PBEsol run on orthorhombic N2TaV (Imm2, no. 44), -3% uniaxial strain parallel to [010] finished: cell volume per atom = 9.5 Å^3/atom
rSCAN run on In2GaYN4 (Pm) finished: cell volume per atom = 15.0 Å^3/atom
PET-OMAD-S (machine-learned potential) run on orthorhombic BaGe2Si2Zr (Imm2, no. 44) finished: cell volume per atom = 21.6 Å^3/atom
PBEsol run on monoclinic LiMnSeTe (Cm, no. 8), +3% uniaxial strain parallel to [100] finished: cell volume per atom = 24.2 Å^3/atom